Computed values

r2SCAN+rVV10 run on pristine Mo(110), reaction Hf(NMe2)4 → Hf(NMe2)3* + NMe2* (Hf(NMe2)4 = tetrakis(dimethylamido)hafnium) at a full inhibitor layer of trimethoxy(propyl)silane (bound by Si(nPr)(OMe)3 → SiC5H13O2* + CH2O* + ½ H2; 2.0 per nm²), lateral cell area: 1.54 nm² (remark: not checked against measurements; an unconfirmed saddle; the inhibitors move aside, over an unknown barrier) finished: apparent activation energy relative to the separated reactants = 0.64 eV, reaction barrier from the adsorbed state = 1.43 eV, increase in TS energy caused by the inhibitor, relative to the uninhibited surface, each at its best site = 3.84 eV
optB88-vdW//r2SCAN+rVV10 run on amorphous HfO₂ with 6.7 OH/nm², reaction O-H* + Hf(NMe2)4 → O-Hf(NMe2)3* + HNMe2 (Hf(NMe2)4 = tetrakis(dimethylamido)hafnium) at a full inhibitor layer of trimethoxy(phenyl)silane (bound by SiPh(OMe)3 + H* → SiC8H11O2* + CH4O; 2.5 per nm²), lateral cell area: 1.19 nm² (remark: not checked against measurements; from a constrained structure, not a true saddle; one patch of a glass that a learned potential made) finished: apparent activation energy relative to the separated reactants = 3.40 eV, reaction barrier from the adsorbed state = 4.50 eV, increase in TS energy caused by the inhibitor, relative to the uninhibited surface, each at its best site = 5.41 eV
rev-vdW-DF2//r2SCAN+rVV10 run on a-Si₃N₄ surface bearing 4.3 NH₂ groups and 4.3 NH groups per nm², reaction [C5H7O2]* + HfI4 → I* + [C5H7O2]HfI3 at a full inhibitor layer of acetylacetone (enol) (bound by Hacac + NH2* → C5H7O2* + NH3; 3.4 per nm²), lateral cell area: 1.16 nm² (remark: not checked against measurements; a higher saddle may lie on the way; its edge-sharing tetrahedra may be unusually reactive; one patch of a glass that a learned potential made; the slab has a lower form) finished: apparent activation energy relative to the separated reactants = 2.47 eV, reaction barrier from the adsorbed state = 3.84 eV
rev-vdW-DF2//r2SCAN+rVV10 run on Cu2O(100) with 5.6 bridging OH per nm² (a model of copper's native oxide), reaction Ru(EtCp)2 → C14H17Ru* + H* (by C-H scission, and then H2O leaves to the gas; Ru(EtCp)2 = bis(ethylcyclopentadienyl)ruthenium) at a full inhibitor layer of aniline (bound by aniline + OH* → C6H6N* + H2O; 4.2 per nm²), less one molecule per cell,, 1.43 nm² cell (remark: not checked against measurements; an unconfirmed saddle) finished: apparent activation energy relative to the separated reactants = 0.83 eV, reaction barrier from the adsorbed state = 1.52 eV, increase in TS energy caused by the inhibitor, relative to the uninhibited surface, each at its best site = 0.13 eV
rev-vdW-DF2//r2SCAN+rVV10 run on hydroxylated (1̄11) surface of monoclinic ZrO₂, with 4.5 bridging OH groups per nm², reaction O-H* + Ru(tmm)(CO)3 → O-Ru(CO)3(tmm·H)* (Ru(tmm)(CO)3 = tricarbonyl(trimethylenemethane)ruthenium) at a full inhibitor layer of 3-hexyne (bound by hexyne + H* → C6H11*; 3.0 per nm²), less one molecule per cell,, lateral cell area: 1.33 nm² (remark: not checked against measurements; the reference layer relaxed to a lower form) finished: apparent activation energy relative to the separated reactants = 1.00 eV, reaction barrier from the adsorbed state = 1.38 eV, increase in TS energy caused by the inhibitor, relative to the uninhibited surface, each at its best site = 0.61 eV, energy of the adsorbed products relative to the separated reactants = 0.00 eV
r2SCAN+rVV10 run on pristine Ru(0001), reaction Hf(NMe2)4 → Hf(NMe2)3* + NMe2* (Hf(NMe2)4 = tetrakis(dimethylamido)hafnium) at a full inhibitor layer of CF3COOH (bound by CF3COOH → C2O2F3* + ½ H2; 6.3 per nm²), less one molecule per cell,, lateral cell area: 1.57 nm² (remark: not checked against measurements; the inhibitors move aside, over an unknown barrier) finished: apparent activation energy relative to the separated reactants = 0.80 eV, increase in TS energy caused by the inhibitor, relative to the uninhibited surface, each at its best site = 4.00 eV, energy of the adsorbed products relative to the separated reactants = -0.94 eV
rev-vdW-DF2 on r2SCAN+rVV10 geometries run on Hf₂Si₂O₅N₂ (amorphous), reaction Hf-N + NH3 → Hf-NH2 + H-N of one molecule with one Hf-N bond, single representative bond, d(Hf–N) = 2 Å, attacked Hf bonded to 5 O + 1 N, leaving N to 2 Si + 1 Hf at 100° and 139° from the bond (remark: barely checked against measurements; a learned potential made the glass; other bonds change too; probably about 0.2 eV too low, to judge by coupled cluster on molecules; the search is unsure in glasses with a metal; the attacked bond doesn't fully break; a higher saddle may lie on the way) finished: energy of the transition state with respect to the separated reactants (free molecule and glass) = 1.87 eV
optB88-vdW//r2SCAN+rVV10 run on amorphous SiO2 with 4.1 OH per nm², reaction O-H* + HfCp(OMe)3 → O-Hf(OMe)3* + CpH (HfCp(OMe)3 = (cyclopentadienyl)trimethoxohafnium), 1.45 nm² cell (remark: r2SCAN+rVV10 missed its lab check on barriers; one patch of a glass that a learned potential made; the reference surface relaxed to a lower form; the slab has a lower form) finished: apparent activation energy relative to the separated reactants = -0.44 eV
rev-vdW-DF2//r2SCAN+rVV10 run on pristine Co(0001), reaction [C5H7O2]* + Hf(NMe2)4 → NMe2* + [C5H7O2]Hf(NMe2)3* (Hf(NMe2)4 = tetrakis(dimethylamido)hafnium) at a full inhibitor layer of acetylacetone (enol) (bound by Hacac → C5H7O2* + ½ H2; 2.7 per nm²), lateral cell area: 1.47 nm² (remark: not checked against measurements; a higher saddle may lie on the way; an unconfirmed saddle) finished: apparent activation energy relative to the separated reactants = 2.06 eV, reaction barrier from the adsorbed state = 2.68 eV
optB88-vdW//r2SCAN+rVV10 run on pristine W(110), reaction Hf(OtBu)4 → Hf(OtBu)3* + OtBu* (Hf(OtBu)4 = tetrakis(tert-butoxo)hafnium) at a full inhibitor layer of trimethoxy(propyl)silane (bound by Si(nPr)(OMe)3 → SiC5H13O2* + CH2O* + ½ H2; 2.0 per nm²), lateral cell area: 1.48 nm² (remark: not checked against measurements; from a constrained structure, not a true saddle; the inhibitors move aside, over an unknown barrier) finished: apparent activation energy relative to the separated reactants = 3.34 eV, reaction barrier from the adsorbed state = 4.76 eV, increase in TS energy caused by the inhibitor, relative to the uninhibited surface, each at its best site = 5.76 eV
rev-vdW-DF2//r2SCAN+rVV10 run on bare TiN(100) surface, reaction MoCl5 → MoCl4* + Cl* at a full inhibitor layer of aniline (bound by aniline → C6H6N* + ½ H2; 4.5 per nm²), less one molecule per cell,, lateral cell area: 1.78 nm² (remark: not checked against measurements; from a constrained structure, not a true saddle; the top may be a constrained point on the way into the layer) finished: apparent activation energy relative to the separated reactants = -0.85 eV, increase in TS energy caused by the inhibitor, relative to the uninhibited surface, each at its best site = 3.98 eV
optB88-vdW//r2SCAN+rVV10 run on amorphous Al2O3 with 7.2 OH per nm², reaction Ru(tmm)(CO)3 → Ru(tmm)(CO)2* + CO (Ru(tmm)(CO)3 = tricarbonyl(trimethylenemethane)ruthenium) at a full inhibitor layer of (dimethylamino)trimethylsilane (bound by SiMe3(NMe2) + H* → SiC3H9* + C2H7N; 2.7 per nm²), less one molecule per cell,, 1.11 nm² cell (remark: not checked against measurements; one patch of a glass that a learned potential made; the slab has a lower form) finished: apparent activation energy relative to the separated reactants = 0.74 eV, reaction barrier from the adsorbed state = 1.69 eV, increase in TS energy caused by the inhibitor, relative to the uninhibited surface, each at its best site = 0.17 eV, energy of the adsorbed products relative to the separated reactants = 0.73 eV, overall reaction energy, separated reactants to separated products = 0.86 eV
PBE0-D3(BJ) on r2SCAN+rVV10 geometries run on a-SiOₓ (x = 1.75, Si₄₀O₇₀ model), reaction Si-O + H2O → Si-OH + H-O of one molecule with one Si-O bond, for one representative 1.63 Å Si–O bond, attacked Si coordinated by 4 O, leaving O by 2 Si, Si–O–Si angle 139° (remark: barely checked against measurements; the glass is a bond-switching model; probably about 0.2 eV too low, to judge by coupled cluster on molecules; the highest of 2 saddles; a higher saddle may lie on the way) finished: energy of the transition state with respect to the separated reactants (free molecule and glass) = 1.55 eV, activation barrier ΔE‡ referenced to the molecule's most stable precursor state at the bond = 2.07 eV
r2SCAN on r2SCAN+rVV10 geometries run on amorphous SiBCN with 8% H (modelled as Si28B24N54C8H10), reaction Si-C + HF → Si-F + H-C of one molecule with one Si-C bond, at one 1.82 Å bond picked for a low transition state, with the attacked Si bonded to 3 N and 1 C, and the leaving C to 1 B and 2 Si at angles of 106° and 133° to the bond (remark: barely checked against measurements; the glass is a bond-switching model; other bonds change too; this glass's gap and easiest reactions may be those of defects; probably about 0.2 eV too low, to judge by coupled cluster on molecules; the attacked bond doesn't fully break; counted from a lower form of the glass) finished: energy of the transition state with respect to the separated reactants (free molecule and glass) = -0.44 eV
r2SCAN+rVV10 run on pristine Cu(111), reaction [C5H4N]* + HfCl4 → Cl* + [C5H4N]HfCl3* at a full inhibitor layer of pyridine (bound by pyridine → C5H4N* + ½ H2; 4.7 per nm²), less one molecule per cell,, lateral cell area: 1.48 nm² (remark: not checked against measurements; from a constrained structure, not a true saddle) finished: apparent activation energy relative to the separated reactants = 0.49 eV, reaction barrier from the adsorbed state = 1.22 eV
rev-vdW-DF2//r2SCAN+rVV10 run on amorphous Ta₂O₅ with 4.7 OH/nm², reaction O-H* + HfCl4 → O-HfCl3* + HCl at a full inhibitor layer of ethanol (bound by EtOH + OH* → C2H5O* + H2O; 4.7 per nm²), less one molecule per cell,, lateral cell area: 1.27 nm² (remark: not checked against measurements; one patch of a glass that a learned potential made; the slab has a lower form) finished: apparent activation energy relative to the separated reactants = -0.76 eV, reaction barrier from the adsorbed state = 0.26 eV, increase in TS energy caused by the inhibitor, relative to the uninhibited surface, each at its best site = 0.38 eV, energy of the adsorbed products relative to the separated reactants = -1.21 eV, overall reaction energy, separated reactants to separated products = -1.21 eV
ωB97M-V//r2SCAN+rVV10 run on amorphous TiO2 with 4.1 OH per nm², reaction O-H* + TiCl4 → O-TiCl3* + HCl, 1.46 nm² cell (remark: r2SCAN+rVV10 missed its lab check on barriers; a higher saddle may lie on the way; one patch of a glass that a learned potential made) finished: apparent activation energy relative to the separated reactants = -0.98 eV
HSE06-D3(BJ)//r2SCAN+rVV10 run on amorphous InGaZnO₄ with 6.9 OH/nm², reaction Ru(tmm)(CO)3 → Ru(tmm)(CO)2* + CO (Ru(tmm)(CO)3 = tricarbonyl(trimethylenemethane)ruthenium) at a full inhibitor layer of butanethiol (bound by BuSH + OH* → C4H9S* + H2O; 5.2 per nm²), lateral cell area: 1.16 nm² (remark: not checked against measurements; from a constrained structure, not a true saddle; one patch of a glass that a learned potential made; the slab has a lower form) finished: apparent activation energy relative to the separated reactants = 5.63 eV, reaction barrier from the adsorbed state = 6.16 eV, increase in TS energy caused by the inhibitor, relative to the uninhibited surface, each at its best site = 4.91 eV
rev-vdW-DF2 on r2SCAN+rVV10 geometries run on Al₂SiO₅ (amorphous), reaction Al-O + H2O → Al-OH + H-O of one molecule with one Al-O bond, single reaction site picked for a low TS: breaking bond 1.92 Å, first shell of attacked Al 5 O, first shell of leaving O 3 Al, angles to the bond at leaving atom 124° and 127° (remark: barely checked against measurements; a learned potential made the glass; probably about 0.2 eV too low, to judge by coupled cluster on molecules; the search is unsure in glasses with a metal; a higher saddle may lie on the way) finished: energy of the transition state with respect to the separated reactants (free molecule and glass) = -0.96 eV, activation barrier ΔE‡ referenced to the molecule's most stable precursor state at the bond = 0.64 eV
PBE0-D3(BJ) on r2SCAN+rVV10 geometries run on silicon (amorphous, hydrogenated, 10 at.% H, cell formula H₁₂Si₁₀₈), reaction Si-H + HF → Si-F + H2 of one molecule with one Si-H bond, at one representative 1.5 Å bond, attacked Si with bond lengths Si–H 1.50 Å and Si–Si 2.30, 2.30 and 2.36 Å, leaving H bonded to 1 Si (remark: barely checked against measurements; a learned potential made the glass; some cells of the glass have a lower form; probably about 0.2 eV too low, to judge by coupled cluster on molecules) finished: energy of the transition state with respect to the separated reactants (free molecule and glass) = 1.37 eV